DFT results

Task: estimate the r2SCAN molecular dynamics result for one impact of a neutral 25 eV Xe atom on amorphous SiO2 with fluorine, reconstructed (normal incidence, aimed 0.1 Å from the highest Si atom, on a line passing 0.89 Å from an F 0.8 Å above the top and 0.10 Å from an Si 0.4 Å below the top, slab at 0 K, depths below the host's highest atom, negative above it) (remark: the total energy wasn't well conserved; one trajectory, not a mean; a learned potential made the glass).
Answer: change in potential energy ΔU at t = 101.4 fs 13.13 eV, change in potential energy ΔU at t = 184 fs 16.01 eV, change in potential energy ΔU at t = 267.2 fs 14.43 eV, change in potential energy ΔU at t = 392.2 fs 11.66 eV, change in potential energy ΔU at t = 472.9 fs 10.29 eV and change in potential energy ΔU at t = 513.7 fs 9.71 eV

Task: estimate the r2SCAN molecular dynamics result for one impact of a neutral 15 eV Ar atom on (2×1) O overlayer of 0.5 ML coverage on Mo(110), O in threefold hollows (normal incidence, aimed 0.1 Å from the highest Mo atom, on a line passing 1.77 Å from O 1.1 Å above the top and 1.78 Å from O 1.1 Å above the top, slab at 0 K, depth measured below the host's highest atom, negative above it) (remark: one trajectory, not a mean).
Answer: change in potential energy ΔU at t = 1.3 fs -0.03 eV, change in potential energy ΔU at t = 8.9 fs 0.02 eV, change in potential energy ΔU at t = 16.6 fs 0.61 eV, change in potential energy ΔU at t = 24.7 fs 2.88 eV, change in potential energy ΔU at t = 36.3 fs 10.48 eV and change in potential energy ΔU at t = 51.4 fs 3.93 eV